Compound  Space group  System  Theory  Remark  Density of states within about 0.4 eV of the Fermi level [states/eV per atom]
Pd2Si  P-62m  Al substituting for Pd (11-fold site), 8.33% Al  DFT-PBEsol  -  0.228
TaSi7C8  Cm  neutral Si-on-C antisite (site 2 of 8), 32-atom cell  DFT (r2SCAN)  -  0.096
ZnGa3Al12  P4/mmm  neutral Al vacancy (site 2 of 5), 32-atom cell  SOGGA  -  0.404
Nb6CP2  C2/m  neutral Nb vacancy (3-fold site), 27-atom cell  r²SCAN-L  -  0.532
AsS  C2/m  neutral F in an interstitial position, 36-atom cell  r²SCAN+D3(BJ)  doubtful: it relaxed to a cell whose proportions differ from the given one's by over 8%  0.104
Cu3Au-type TiPt3  -  -  MS1  -  0.580
Mn5Si3  P6_3/mcm  -  DFT (LDA)  -  1.179
Zr3Ge2  P4/mbm  Nb substituting for Zr (4-fold site), 1 in 18  r²SCAN+D3(BJ)  -  0.642